| Crystal | Symmetry | Case | Theory | Remark | Result | experiment |
|---|---|---|---|---|---|---|
| RuCoNiCu2Al5 | Amm2 | -3.6% uniaxial strain along [001] | PBEsol | - | cell volume per atom 12 Å³ per atom | - |
| Al₃Cu₂Ru | P3̄m1, #164 | - | r2SCAN | - | density ρ 6.567 g/cm³; average nearest-neighbor distance 2.534 angstrom; unit-cell edge length a 4.163 angstrom; lattice parameter c 5.207 angstrom; mean distance between the copper site and the 8 closest atoms 2.566 angstrom | - |
| Ir₆Hf₃LuY₂ | Immm, #71 | - | r2SCAN | - | calculated electronic band gap 0.0 eV | - |
| Cu₂AgNi₃Sb₂ | R3m, #160 | - | HSE06 | - | D(E) averaged from about 0.2 eV below to about 0.2 eV above EF 0.365 states/eV per atom | - |
| chalcopyrite silver aluminum diselenide | - | +1% axial strain along [001] at fixed cross-section | PBEsol | - | median energy of optical transitions 4.870 eV; E_strained − E_unstrained 0.511 meV/atom; uniaxial tensile stress (negative in compression) 0.720 GPa | - |
| IrCrTe | Cmcm, #63 | - | r²SCAN+D3(BJ) | - | longest center-to-vertex distance in the Cr coordination polyhedron 2.763 angstrom | - |
| SnHfCd₂Cu₄S₈ | Amm2, #38 | - | r2SCAN | - | calculated min. direct gap 0.727 eV | - |
| Ge7Si | Cm | +2.25% uniaxial strain along [100] | Tersoff (force field) | - | cell volume per atom 23 Å³ per atom | - |
| Rb3ErV2O8 | P-3m1 | +2.4% biaxial strain in the (11-20) plane, other dimensions held | HSE06 | not the ground state | net magnetic moment μ 0.2 μB/atom | - |
| Al₅N₃As₂ | I4/mmm, #139 | - | LDA | doubtful: it includes the strain energy of another functional's geometry | formation energy per atom -0.6 eV/atom | - |
| RhLaH₆ | R3̄m, #166 | - | MACE-MPA-0 (machine-learned potential) | - | cell volume per atom 9 Å³ per atom | - |
| Fe₂Mg₂Ge₂N | C2/m, #12 | - | PBEsol | - | D(E) averaged from about 0.2 eV below to about 0.2 eV above EF 0.483 states/eV per atom | - |
| Cu₆Pt₅Ni₃Co₂ | P1, #1 | ordered P1 structure with 62% unlike-atom pairs | BEEF-vdW | doubtful: it includes the strain energy of another functional's geometry | configurational energy relative to the ordered P1 structure containing 59% unlike pairs 3.107 meV/atom | - |
| PbSi₃CGe₃ | P3m1, #156 | - | PBEsol | - | cell volume per atom 20 Å³ per atom | - |
| Heusler Co₂FeGe | Fm3̄m, #225 | - | PBEsol | - | cell volume per atom 11 Å³ per atom | - |
| AlBN2 | P3m1 | - | LDA | - | cell volume per atom 8 Å³ per atom | - |
| W2Ti3C5 | R-3m | - | PET-OMat-S (machine-learned potential) | - | formation energy per atom -0.5 eV/atom | - |
| C₁₄H₄Se₁₂ | P2₁, #4 | fixed C₁₄H₄S₁₂ cell | HSE06+D3 | - | average nearest-neighbor distance 1.486 angstrom; mean distance between the selenium site and the 2 closest atoms 1.887 angstrom | - |
| Cu5SnGe | P4/mmm | - | PET-OMat-S (machine-learned potential) | - | cell volume per atom 15 Å³ per atom | - |
| Ba₅N₄ | Cmce, #64 | - | r2SCAN | - | cell volume per atom 23 Å³ per atom | - |
| LuBiH2O2S2 | Pm | - | HSE06 | - | mean distance between the bismuth site and the 3 closest atoms 2.551 angstrom | - |
| PdRhAs | P4/nmm, #129 | - | SevenNet-l3i5 (machine-learned potential) | - | cell volume per atom 16 Å³ per atom | - |
| CoTi | Pm3̄m, #221 | (110) in-plane biaxial strain of -2% | PBEsol+DMFT | - | highest long-lived on-site d-electron moment in the paramagnetic (PM) phase 0.390 μ_B; maximum short-time (τ = 0) d-shell moment 1.623 μ_B; quasiparticle mass enhancement factor m*/mb 1.544 | - |
| Au₂SiSe₃ | Cmc2₁, #36 | - | r2SCAN | - | electron effective mass 0.44 m_0 | - |
| HgZnSSe | P3m1, #156 | - | HSE06 | - | calculated min. direct gap 1.227 eV | - |
| TaNbO5 | Pm | at 5 GPa | WC | - | calculated min. direct gap 2.673 eV | - |
| C₃H₇AsO₂ | P1̄, #2 | - | DD-PBE0 | - | calculated min. direct gap 7.500 eV | - |
| Ag₄AuNi | P4/mmm, #123 | - | r2SCAN | - | R(589 nm) 73.31 %; optical constant n at 589 nm 1.540; Im(ñ) at 589 nm 4.078; optical constant n at 193 nm 1.026; Im(ñ) at 193 nm 1.401 | - |
| wurtz-stannite CZSiS | - | uniaxial [010] strain of +3% | GLLB-SC | - | calculated min. direct gap 3.005 eV | unstrained Cu2ZnSiS4 (wurtz-stannite, Pmn21): smallest direct gap = 3.32 eV (300 K) |
| Li6MoO6 | R-3 | - | PET-MAD-S 1.6 (machine-learned potential) | - | bulk modulus B0 75 GPa | - |
| Ge₃Si₂C | Cm, #8 | - | PBEsol | - | D(E) averaged from about 0.2 eV below to about 0.2 eV above EF 0.097 states/eV per atom | - |
| GeBi2Te4 | R-3m | -3.6% uniaxial strain along [11-20] | GFN1-xTB (tight binding) | - | E_strained − E_unstrained 4.514 meV/atom; uniaxial tensile stress (negative in compression) -1.513 GPa | - |